| compound | case | method | remark | electron barrier height for polarization directed away from the interface [eV] | Φ_n (P pointing toward the interface) [eV] | Schottky barrier for holes Φ_Bp (P away from the contact) [eV] | p-type SBH (polarization into the interface) [eV] |
|---|---|---|---|---|---|---|---|
| ferroelectric Pca2_1 HfO₂(111) film sandwiched between Ru(0001) electrodes under short-circuit conditions | single-domain film of 6 cation planes, atomically sharp contacts to hcp ruthenium strained to match it, polarization with respect to the cubic fluorite phase | LDA on r2SCAN+rVV10 geometries | the same calculation in HSE06 missed its lab check | 1.75 | 1.93 | 2.53 | 2.35 |
| a shorted capacitor of wurtzite AlN (0001) between W(110) electrodes | 6 cation planes thick, bcc W strained to fit the film, abrupt single-domain model | RPBE on r2SCAN+rVV10 geometries | the same calculation in HSE06 missed its lab check; the film is so thin that its interfaces distort its middle | 1.72 | 2.58 | 2.65 | 1.79 |
| a shorted capacitor of polar (Pca21) HfO2 (001) between Cu(111) electrodes | 8 cation planes thick, fcc Cu strained to fit the film, abrupt single-domain model, polarization counted from cubic fluorite | PBEsol on r2SCAN+rVV10 geometries | the same calculation in HSE06 missed its lab check; the electrode is strained by up to 5.3% | 2.23 | 2.46 | 2.18 | 1.96 |
| wurtzite Al₀.₇₅Y₀.₂₅N(0001) capacitor with short-circuited Cu(111) electrodes | 8 cation layers thick, ordered alloy with minority cations in zigzag chains, fcc Cu strained to match the film, abrupt interfaces, single domain | RPBE on r2SCAN+rVV10 geometries | the same calculation in HSE06 missed its lab check | 1.25 | 1.36 | 1.60 | 1.50 |